Computed values

At the PBEsol on r2SCAN+rVV10 geometries level, anatase TiO₂:Si (1 Si_Ti per 8 f.u.) (film with 0% equibiaxial strain in the (101) plane, P4̄2m symmetry, axes labeled as in undistorted anatase) (remark: not checked against measurements) shows a mean Born effective charge of Ti along a of 6.26 e, a mean Born effective charge of Ti along b of 6.26 e, a mean Born effective charge of Ti along c of 5.57 e, a mean Born effective charge of Si along a of 4.88 e, a mean Born effective charge of Si along b of 4.88 e and a mean Born effective charge of Si along c of 4.40 e.